DFT results

## Ca3PuHf2N6 in C2/m
r2SCAN meta-GGA results
Pu 6d orbital occupancy per atom: 1.7
DOS-weighted average of E − E_VBM over occupied Pu 6d states: -3.41 eV
Pu 5f orbital occupancy per atom: 5.0
DOS-weighted average of E − E_VBM over occupied Pu 5f states: -1.19 eV
Hf 5d orbital occupancy per atom: 2.0
DOS-weighted average of E − E_VBM over occupied Hf 5d states: -3.40 eV

## Cs2PdAuBr6 in I4/mmm
r²SCAN+rVV10 results
Pd–Br nearest-neighbor distance: 2.50 angstrom
Au–Br nearest-neighbor distance: 2.61 angstrom
Cs–Br nearest-neighbor distance: 3.72 angstrom

## In₅CoZr in P4/mmm, tetragonal
r2SCAN meta-GGA results
mean Zr Bader volume: 17.3 Å3
mean Co Bader volume: 15.1 Å3
mean In Bader volume: 22.6 Å3

## Ba₃Ge₂Bi₂ in Immm, orthorhombic
r²SCAN+rVV10 results
Ba 5p orbital occupancy per atom: 6.0
centroid of the occupied Ba 5p PDOS (EF = 0): -14.17 eV
Ge 4s orbital occupancy per atom: 1.7
centroid of the occupied Ge 4s PDOS (EF = 0): -7.90 eV
Ge 4p orbital occupancy per atom: 3.1
centroid of the occupied Ge 4p PDOS (EF = 0): -2.43 eV